DFT results

formula	space group	theory	magnetization M [Bohr magnetons per atom]
Ag2ZnS4C4N4	C2/c, #15	r2SCAN+rVV10	0.0